First-principles data

Task: estimate the vdW-DF3-opt2 result for Pb_Nb in orthorhombic barium metaniobate (BaNb2O6) (Pbam) (on 1 of 8 sublattice sites) (remark: doubtful: it includes the strain energy of another functional's geometry).
Answer: ΔE_sub 8.84 eV